Simulation summary

When thortveitite-type Ge2In2O7 (+4.5% shear strain between [001] and [010]) is calculated with DFT-HSE06, the mean distance to the closest neighbouring atom is 1.807 Å, the distance from germanium to the closest atom in its first coordination shell is 1.722 Å and the longest Ge bond length in the first coordination shell is 1.759 Å.
We ran DFT-r2SCAN on As2BiSc3 [#194] (on the lattice of Sc3P2Bi) and found that its mean distance to the closest neighbouring atom is 2.717 Å and its mean As-site bond distance (CN = 6) is 2.683 Å.